Calculated properties

| crystal | space group | case | theory | remark | result |
|---|---|---|---|---|---|
| TaNbC2 | P4/nmm | (100) surface, 9.4 Å film | r2SCAN+SOC | doubtful: it includes the strain energy of another functional's geometry | surface energy per unit area 3.25 J/m2 |
| GeHfPd | P31m, trigonal | Sb incorporated on the Ge sublattice (Sb_Ge) (next to 6 Hf and 3 Pd), on 1 of 9 sublattice sites | optPBE-vdW | doubtful: it includes the strain energy of another functional's geometry | substitution energy E_sub 0.87 eV |
| (0 0 1)-oriented Mo6NbTa5 surface | Immm, orthorhombic | film thickness 20.3 Å | r2SCAN+SOC | - | electronic density of states near the Fermi level (within about 0.2 eV) 0.708 states/eV per atom |
| La2O6W | P21/c, monoclinic | - | HISS | - | compression modulus 60 GPa |